Simulation summary

We ran r2SCAN meta-GGA on Cu2Al (Cmcm) and found that its mean atomic volume is 12.3 A^3/atom.
We ran r2SCAN on GaP on +2.2%-strained Si7Ge (cation first, with Al–Si pairs) (remark: positive if it keeps its carrier in the second material) and found that its VBO is 1.19 eV and its CB offset is -0.158 eV.
We ran r2SCAN+rVV10 on TlPb2F7 (C2/m) and found that its calculated VBM–CBM gap is 3.21 eV.
When Cd3O2Cl2 (P21/c) is calculated with r2SCAN+rVV10, the mean atomic volume is 19.4 A^3/atom.